r²SCAN+rVV10 predicts that monoclinic C6H14Cl2MnN2O4 [#4] has a magnetization M of 0.00 μ_B/atom.

r²SCAN+U shifted to the HSE06 gap predicts that triclinic Mn5Si4O14 [#2] has a refractive index extrapolated to infinite wavelength of 1.78, an electronic contribution to the dielectric constant of 3.19, an index of refraction at 589 nm of 1.90, a birefringence in the long-wavelength limit of 0.153, a birefringence at 589 nm of 0.271 and a photon energy at which the direct absorption coefficient reaches 1 μm⁻¹ of 2.25 eV.

r²SCAN+U+rVV10 gives Mn2IBr2F [P3m1] a bulk/shear modulus ratio of 3.04, a P-wave velocity VP of 3.04 km/s, a transverse sound velocity of 1.45 km/s, a Debye sound velocity vD of 1.63 km/s, a Debye temp. of 169 K and a minimum lattice thermal conductivity κ_min of 0.40 W/mK.

r2SCAN meta-GGA predicts that Y8GeP3Se4 [R-3m] (remark: metallic, and in good metals electrons carry most of the heat) has a bulk/shear modulus ratio of 1.49, a P-wave velocity VP of 5.48 km/s, a transverse sound velocity of 3.26 km/s, a Debye sound velocity vD of 3.61 km/s, a Debye temp. of 374 K and a minimum lattice thermal conductivity κ_min of 0.81 W/mK.

r2SCAN meta-GGA gives orthorhombic Sc2ZrRu [#71] a mean Bader atomic volume of scandium of 13.5 Å³, a mean Bader atomic volume of zirconium of 22.3 Å³ and a mean Bader atomic volume of ruthenium of 30.8 Å³.

r2SCAN meta-GGA predicts that Ca2Au3InAl4 [P-4m2] has a Ca 3d contribution to N(EF) in states per eV per Ca atom of 0.43, an Au 5d contribution to N(EF) in states per eV per Au atom of 0.093, an In 5s contribution to N(EF) in states per eV per In atom of 0.037, an In 5p contribution to N(EF) in states per eV per In atom of 0.28 and an Al 3p contribution to N(EF) in states per eV per Al atom of 0.48.

HSE06 hybrid DFT gives monoclinic Bi5Cu2O12 [#12] a computed energy gap for one spin direction of 2.01 eV.

r²SCAN+rVV10 predicts that orthorhombic Rb2CdSiS4 [#70] has a normalized first moment of the occupied S 3p projected density of states about the VBM of -1.92 eV.

r²SCAN+rVV10 predicts that tetragonal Rb4US5 [#87] has a valence-band separation Ev1 − Ev2 of 0.45 eV.

HSE06 hybrid DFT gives tetragonal Sr4GeS5 [#79] a computed band gap Eg of 3.17 eV.

r2SCAN meta-GGA predicts that cubic Sc3GeN [#221] has a nearest-neighbour Sc–N distance of 2.17 Å and a nearest-neighbour Sc–Ge distance of 3.07 Å.

r2SCAN meta-GGA gives RhIr [P4/mmm] a shortest Ir–Ir distance of 2.70 Å and a shortest Rh–Rh distance of 2.70 Å.